formula & case & functional & valence band maximum below the vacuum level [eV] \\
\hline
gallium(II) sulfide & 2D sheet, 2L, θ = 180°, S atop S & LDA+SOC & 6.2 \\